According to r²SCAN+rVV10, a neutral Se antisite on the S site (site 1 of 3) in Mg2Zn2S3Se (space group Pm) (32-atom cell, from the pure elements) (remark: doubtful: it includes the strain energy of another functional's geometry) has a formation enthalpy of 0.37 eV.
According to HISS, NaAlSe2(100) (space group I4/mcm) (3.8 Å film) has an electron affinity of 2.76 eV.
According to WC, MnFe3PtNi3 (space group P4mm) (remark: doubtful: it includes the strain energy of another functional's geometry) has a formation energy of -0.04 eV atom⁻¹.
According to HSE, a substitutional Ni impurity at the Co site (next to 4 Al, 4 Co and 4 W) in TiWCo3Al3 (space group P-4m2) (1 in 12) has a DOS within ~0.4 eV of E_F of 0.272 states/eV per atom, an electron spin polarization in an energy window around E_F of -22.22 %, a total spin moment per cell of 25.93 μ_B and a largest local magnetic moment (spin contribution) of 2.175 μ_B.